Computed values

Task: estimate the HSE06 on r2SCAN geometries result for an O atom (bonded to 3 Ga; 2.64 Å from the defect) at an O vacancy (charge +2; the missing O was bonded to 1 In, 2 Ga and 1 Zn; nearest metals Ga at 2.3 Å, In at 2.4 Å, Ga at 2.5 Å, Ga at 2.8 Å and Zn at 2.9 Å) in InGaZnO₄ in the amorphous phase (remark: such values missed their lab check; a learned potential made the glass).
Answer: oxygen-17 quadrupolar coupling C_Q 6.03 MHz